{"formula": "Zn4SeS3", "sg": "P-43m, #215", "case": "P_S, chemically ordered alloy", "xc": "r2SCAN meta-GGA", "minimum P–Zn interatomic distance in charge state 0 [Å]": 2.30, "P dopant offset from the lattice site at q = 0 [Å]": 0.06}